First-principles data

Within DFT-r2SCAN, I trapped at a vacancy of Co in CoSi in P213 (I next to 6 Co and 7 Si, one Si atom moved from its own site to a site of Co) is found to have a nearest I–Co separation of 2.36 Å, a nearest I–Si separation of 2.73 Å and an I offset from the closest perfect-lattice Si position (a vacancy) of 0.14 Å.